Calculated properties

Cu3NiO6 in Cmmm | r2SCAN meta-GGA (remark: the magnetic order is undecided) | largest atomic moment 0.95 μB | magnetisation 0.26 T | size of the spin polarisation at Fermi level 7 % | lead of parallel spins over the best other order -2 meV per magnetic atom
Au5Pb in P6/mmm | DFT (PBEsol) | formation energy 0.0 eV per atom
half-Heusler HfIrSb, temperature: 300 | r2SCAN meta-GGA | lattice thermal conductivity along c at 300 K by the Boltzmann equation in r2SCAN 21.92 W/(m K)
PdSe2 (palladium diselenide) in C2/c | HSE06 hybrid DFT | calculated least direct gap 1.02 eV | density 6.90 g/cm³ | energy above competing phases 36 meV/atom [expt.: PdSe2 (distorted pyrite-type orthorhombic, Pbca): density = 6.77 g/cm³]
Sc3Te4 in R3m | r2SCAN+rVV10 | shear modulus 18 GPa | Young's modulus 46 GPa
HfO4Sn in P2/c | DD-RSH-CAM with spin-orbit coupling | calculated excess of the least direct gap over the band gap by DD-RSH-CAM 0.04 eV
AuSbTe in C2/c, temperature: 300 | Boltzmann equation in r2SCAN+rVV10 | mean lattice thermal conductivity at 300 K by the Boltzmann equation in r2SCAN 2.32 W/(m K) | lattice thermal conductivity in its worst direction at 300 K by the Boltzmann equation in r2SCAN 1.25 W/(m K) | ratio of the best direction's lattice thermal conductivity to the worst's at 300 K by the Boltzmann equation in r2SCAN 2.63 | mean width of the phonons, as a share of their frequency, at 300 K by the Boltzmann equation in r2SCAN 1.12 % | share of the lattice thermal conductivity that is tunnelling between modes at 300 K by the Boltzmann equation in r2SCAN 3.01 %
S17TeZr6 in Pm, carriers: holes | HSE06 with spin-orbit coupling where it matters, averaged at 300 K, over all directions | mean hole mass in HSE06 0.35 mₑ
K3S3SeTa in R3m | r2SCAN+rVV10 | calculated band gap 2.8 eV
ZnTa2O6 (zinc tantalate) in P42/nmc | r2SCANh (remark: without LO-TO splitting) | highest zone-center phonon frequency 939 cm⁻¹
Au5K (11-20) in P6/mmm | r2SCAN meta-GGA | work function 4.1 eV
CaFO2Y in R3m | r2SCAN meta-GGA | net magnetic moment 0.0 μB per atom